First-principles data

We ran DFT-r2SCAN on WPd4Ag (Pmmm, #47) and found that its bulk modulus B is 190 GPa.